Calculated properties

According to CCSD(T)//ωB97X-D3(BJ), the gas-phase dissociative electron attachment e⁻ + Te2 → Te⁻ + Te (parent molecule: ditellurium) (remark: not checked against measurements) has a minimum energy thermochemically required for the reaction at 0 K of 0.37 eV.
According to ωB97M-V//ωB97X-D3(BJ), the gas-phase dissociative electron attachment e⁻ + GaMe2I → GaMe2⁻ + I (remark: not checked against measurements) has a minimum energy thermochemically required for the reaction at 0 K of 2.38 eV.
At the r²SCAN-D4//ωB97X-D3(BJ) level, the Cl⁻ + WSCl3⁺ ion-pair channel of gas-phase WSCl4 under electron impact (remark: not checked against measurements) shows a minimum energy thermochemically required for the reaction at 0 K of 7.09 eV.
At the r²SCAN-D4//ωB97X-D3(BJ) level, the gas-phase dissociative ionization e⁻ + MoO2Cl2(py) → MoO2Cl2⁺ + pyridine + 2 e⁻ (py: pyridine) (remark: not checked against measurements) shows a minimum energy thermochemically required for the reaction at 0 K of 12.16 eV.
At the r²SCAN-D4//ωB97X-D3(BJ) level, the gas-phase dissociative ionization e⁻ + PMe2 → PMe + CH3⁺ + 2 e⁻ (remark: not checked against measurements) shows a minimum energy thermochemically required for the reaction at 0 K of 12.87 eV.
At the r²SCAN-D4//ωB97X-D3(BJ) level, the gas-phase dissociative ionization e⁻ + HfCl3(OiPr) → HfCl3⁺ + OiPr + 2 e⁻ (remark: not checked against measurements) shows a minimum energy thermochemically required for the reaction at 0 K of 13.08 eV.
At the PBE0-D3(BJ)//ωB97X-D3(BJ) level, the gas-phase dissociative electron attachment e⁻ + TaCl4(StBu) → TaCl3(StBu) + Cl⁻ (remark: not checked against measurements) shows a minimum energy thermochemically required for the reaction at 0 K of -0.05 eV.
At the B2GP-PLYP-D3(BJ)//ωB97X-D3(BJ) level, the electron-induced heterolysis Sb(NH2)3 → Sb(NH2)2⁺ + NH2⁻ in the gas phase (remark: not checked against measurements) shows a minimum energy thermochemically required for the reaction at 0 K of 8.62 eV.
According to CCSD(T)//ωB97X-D3(BJ), gas-phase SH⁺ formation via e⁻ + Bi(SH)2 → Bi(SH) + SH⁺ + 2e⁻ (remark: not checked against measurements) has a minimum energy thermochemically required for the reaction at 0 K of 12.24 eV.
At the ωB97M-V//ωB97X-D3(BJ) level, the gas-phase dissociative ionization e⁻ + Se(NMe2)(OH) → Se(OH) + NMe2⁺ + 2 e⁻ (remark: not checked against measurements; a ground state's spin is unsure; the ion is taken intact, though it has a lower isomer) shows a minimum energy thermochemically required for the reaction at 0 K of 11.03 eV.
According to PBE0-D3(BJ)//ωB97X-D3(BJ), gas-phase Co(CO)2(NO)⁺ production via e⁻ + Co(CO)2(NO)(N2) → Co(CO)2(NO)⁺ + N2 + 2e⁻ (remark: not checked against measurements) has a minimum energy thermochemically required for the reaction at 0 K of 8.14 eV.
At the r²SCAN-D4//ωB97X-D3(BJ) level, the gas-phase dissociative electron attachment e⁻ + tBu-amd → CH3CNC(CH3)3⁻ + NtBu (parent molecule: the neutral radical of the N,N'-di-tert-butylacetamidinato ligand) (remark: not checked against measurements) shows a minimum energy thermochemically required for the reaction at 0 K of 2.53 eV.